DFT results

an extra H atom in amorphous Ti47N33O20, in one cell, at the highest saddle of the easiest endless path, with nearby atoms Ti 1.74, N 2.31, O 2.32 Å away / r2SCAN (remark: a learned potential made the glass; no mode is imaginary here, as the unstable one also moves the host) / hydrogen vibrational wavenumber in the fixed host (lowest of three modes): 264 cm^-1 / median of the three hydrogen vibration frequencies in the frozen-host approximation: 928 cm^-1 / highest of the three H vibrational frequencies with host atoms fixed: 1591 cm^-1
activated complex for hydrogen diffusion into the (100) face of rhodium, end states: most stable surface site and most stable subsurface site down to 2.15 Å, moving atom: the most weakly adsorbed of 6 H per cell (10.4 nm⁻²), others remain adsorbed / rev-vdW-DF2 (remark: the saddle leads to a state with another adatom moved) / wavenumber ν̃ of the lower of two localised H modes across the path in a static lattice: 1216 cm^-1 / H local vibrational mode (LVM) frequency, higher of two normal to the migration path, host frozen: 1578 cm^-1
subsurface H interstitial in Si-terminated C49-TiSi2(021), axes a < c < b, the most weakly bound atom of an adsorbed layer of 9.8 H atoms/nm² (8 per cell), with the others left on the surface, most stable site 2.37 to 4.73 Å deep / rev-vdW-DF2 (remark: the real surface would probably be partly covered by its own adatoms; metastable, as a structure with another adatom moved lies lower) / ν_min(H) (lowest of 3 modes, fixed host): 857 cm^-1 / frequency ν of the second stiffest of the three localized H modes with the host held fixed: 945 cm^-1 / highest of the three vibrational frequencies of H (host atoms fixed): 1229 cm^-1
transition state for H diffusion into Si-terminated TaSi2(10-12), end states: most stable surface site and most stable subsurface site down to 2.15 Å, moving atom: the most weakly adsorbed of 10 H per cell (9.8 nm⁻²), others remain adsorbed / rev-vdW-DF2 / wavenumber ν̃ of the lower of two localised H modes across the path in a static lattice: 940 cm^-1 / H local vibrational mode (LVM) frequency, higher of two normal to the migration path, host frozen: 1649 cm^-1